At the HSE06 on r2SCAN geometries level, an O atom (bonded to 1 In and 2 Ga; 2.78 Å from the defect) at an O vacancy holding two H (charge 0; as two H on metals; the missing O was bonded to 1 In, 1 Ga and 1 Zn; nearest metals Ga at 1.8 Å, Zn at 1.9 Å, In at 2.2 Å, Ga at 3.2 Å and Ga at 3.5 Å) in a-In–Ga–Zn–O with cation ratio In:Ga:Zn = 3:2:1 (remark: such values missed their lab check; a learned potential made the glass) shows an oxygen-17 quadrupolar coupling C_Q of 6.13 MHz.
At the r²SCAN level, an O atom (bonded to 1 In and 2 Ga; 3.14 Å from the defect) at interstitial H (charge +1; as a hydroxyl; nearest metals Ga at 2.2 Å, Ga at 2.4 Å, Ga at 2.5 Å, In at 2.9 Å and Ga at 3.3 Å) in amorphous In-Ga-O with In:Ga = 1:2 (remark: such values missed their lab check; a learned potential made the glass) shows an oxygen-17 quadrupolar coupling C_Q of 4.59 MHz and a quadrupole asymmetry parameter η of 0.32.
At the r²SCAN level, an O atom (neighbours Zn at 1.94 Å (which has 4 O), Zn at 2.03 Å (4 O), Zn at 2.03 Å (4 O), Zn at 2.06 Å (3 O); 2.98 Å from the defect) at interstitial H (charge -1; as H on metal; nearest metals Zn at 1.7 Å, Zn at 1.8 Å, Zn at 2.3 Å, Zn at 2.4 Å and Zn at 2.7 Å) in amorphous Ga-Zn-O with Ga:Zn = 1:1 (remark: such values missed their lab check; a learned potential made the glass; usually not the lowest form at this charge; includes a lasting rearrangement of the glass) shows an oxygen-17 quadrupolar coupling C_Q of -2.75 MHz and a quadrupole asymmetry parameter η of 0.62.
According to LAK on r2SCAN geometries, an O atom (bonded to 3 In and 1 Ga; 2.77 Å from the defect) at an O vacancy holding two H (charge 0; as two H on metals; the missing O was bonded to 3 In and 1 Zn; nearest metals In at 2.2 Å, Zn at 2.2 Å, In at 2.3 Å, In at 2.5 Å and Ga at 3.2 Å) in a-In–Ga–Zn–O with cation ratio In:Ga:Zn = 4:1:1 (remark: such values missed their lab check; a learned potential made the glass) has an oxygen-17 quadrupolar coupling C_Q of 2.81 MHz.
According to HSE06 on r2SCAN geometries, an O atom (bonded to 4 Ga; to 3 Ga without the defect; 2.11 Å from the defect) at an O vacancy holding one H (charge -1; as H on metal; the missing O was bonded to 3 Ga; nearest metals Ga at 1.7 Å, Ga at 1.7 Å, Ga at 2.0 Å, Ga at 3.3 Å and Ga at 3.3 Å) in amorphous form of Ga2O3 (remark: such values missed their lab check; a learned potential made the glass; metals trap two of the electrons) has an oxygen-17 quadrupolar coupling C_Q of 3.47 MHz.
At the HSE06 on r2SCAN geometries level, an O atom (bonded to 1 In and 2 Ga; 3.36 Å from the defect) at interstitial H (charge +1; as a hydroxyl; nearest metals Ga at 2.5 Å, In at 2.6 Å, In at 2.9 Å, Ga at 3.1 Å and Ga at 3.2 Å) in amorphous In-Ga-O with In:Ga = 1:1 (remark: such values missed their lab check; a learned potential made the glass) shows an oxygen-17 quadrupolar coupling C_Q of 4.60 MHz.
According to r2SCAN with semicore states, an O atom (bonded to 2 In and 2 Zn at 1.94 to 2.23 Å) in amorphous In-Zn-O with In:Zn = 2:1 (defect-free quenched configuration #4) (remark: such values missed their lab check; a learned potential made the glass; the sign means little, as η is near 1) has an oxygen-17 quadrupolar coupling C_Q of 2.96 MHz.
According to LAK on r2SCAN geometries, an O atom (bonded to 4 In; 3.77 Å from the defect) at an O vacancy holding two H (charge +2; as one H on metal and a hydroxyl; the missing O was bonded to 4 In; nearest metals In at 2.1 Å, In at 2.1 Å, In at 2.4 Å, In at 2.6 Å and In at 3.5 Å) in amorphous form of In2O3 (remark: such values missed their lab check; a learned potential made the glass) has an oxygen-17 quadrupolar coupling C_Q of 4.79 MHz.
At the LAK on r2SCAN geometries level, an O atom (bonded to 2 Ga and 1 Zn; 3.99 Å from the defect) at interstitial H (charge -1; as H on metal; nearest metals Zn at 1.6 Å, Zn at 1.8 Å, Ga at 3.2 Å, Ga at 3.4 Å and Zn at 3.5 Å) in amorphous Ga-Zn-O with Ga:Zn = 1:2 (remark: such values missed their lab check; a learned potential made the glass; usually not the lowest form at this charge; includes a lasting rearrangement of the glass) shows an oxygen-17 quadrupolar coupling C_Q of 5.79 MHz.
According to LAK on r2SCAN geometries, an O atom (bonded to 2 In and 1 Ga; 3.99 Å from the defect) at an O vacancy holding one H (charge -1; as H on metal; the missing O was bonded to 1 In, 1 Ga and 1 Zn; nearest metals Ga at 1.5 Å, In at 1.8 Å, Zn at 2.1 Å, In at 3.6 Å and In at 3.6 Å) in a-In–Ga–Zn–O with cation ratio In:Ga:Zn = 2:1:1 (remark: such values missed their lab check; a learned potential made the glass; it may ionize in a larger cell; metals trap two of the electrons, and in HSE06 such forms are almost never as stable as charge +1) has an oxygen-17 quadrupolar coupling C_Q of 4.84 MHz.
According to LAK on r2SCAN geometries, an O atom (bonded to 1 In and 2 Ga; 2.81 Å from the defect) at an O vacancy (charge 0; the missing O was bonded to 1 In, 1 Ga and 1 Zn; nearest metals In at 1.3 Å, Ga at 1.7 Å, Zn at 3.2 Å, In at 3.4 Å and Zn at 3.5 Å) in amorphous In-Ga-Zn oxide (In:Ga:Zn = 1:2:1) (remark: such values missed their lab check; a learned potential made the glass; includes a lasting rearrangement of the glass) has an oxygen-17 quadrupolar coupling C_Q of 5.79 MHz.
At the LAK on r2SCAN geometries level, an O atom (neighbours Ga at 1.96 Å (which has 4 O), In at 2.09 Å (5 O), In at 2.17 Å (5 O), Zn at 2.25 Å (5 O); 1.8 Å from the defect) at an O vacancy (charge +2; the missing O was bonded to 2 In and 1 Ga; nearest metals In at 2.0 Å, Ga at 2.1 Å, Ga at 2.5 Å, In at 2.7 Å and Ga at 3.3 Å) in a-InGaZnO4 (cooling rate 3 K/ps) (remark: such values missed their lab check; a learned potential made the glass) shows an oxygen-17 quadrupolar coupling C_Q of -2.81 MHz and a quadrupole asymmetry parameter η of 0.38.
According to r2SCAN with semicore states, an O atom (bonded to 3 In and 1 Zn at 1.95 to 2.21 Å) in amorphous In-Zn oxide (In:Zn = 1:1) (defect-free, quenched sample 6) (remark: such values missed their lab check; a learned potential made the glass) has an oxygen-17 quadrupolar coupling C_Q of 1.82 MHz.
At the HSE06 on r2SCAN geometries level, an O atom (bonded to 2 In and 2 Zn; 2.84 Å from the defect) at an O vacancy (charge 0; the missing O was bonded to 2 In and 2 Zn; nearest metals In at 1.5 Å, Zn at 1.9 Å, Zn at 2.4 Å, In at 2.5 Å and Zn at 2.9 Å) in amorphous In-Zn-O with In:Zn = 1:2 (remark: such values missed their lab check; a learned potential made the glass; includes a lasting rearrangement of the glass) shows an oxygen-17 quadrupolar coupling C_Q of -2.50 MHz.
According to r²SCAN, an O atom (bonded to 1 Ga and 3 Zn; 3.64 Å from the defect) at interstitial H (charge -1; as a hydroxyl; nearest metals Zn at 2.5 Å, Zn at 2.5 Å, Zn at 2.5 Å, Zn at 2.8 Å and Ga at 3.2 Å) in a-In–Ga–Zn–O with cation ratio In:Ga:Zn = 1:1:4 (remark: such values missed their lab check; a learned potential made the glass; it may ionize in a larger cell; metals trap two of the electrons, and in HSE06 such forms are almost never as stable as charge +1) has an oxygen-17 quadrupolar coupling C_Q of 1.91 MHz and a quadrupole asymmetry parameter η of 0.40.
According to r²SCAN, an O atom (bonded to 3 In; to 4 In without the defect; 3.64 Å from the defect) at an O vacancy (charge 0; the missing O was bonded to 3 In; nearest metals In at 1.5 Å, In at 2.2 Å, In at 2.6 Å, In at 3.5 Å and Zn at 3.5 Å) in a-In–Ga–Zn–O with cation ratio In:Ga:Zn = 5:1:6 (remark: such values missed their lab check; a learned potential made the glass; includes a lasting rearrangement of the glass) has an oxygen-17 quadrupolar coupling C_Q of 5.10 MHz and a quadrupole asymmetry parameter η of 0.38.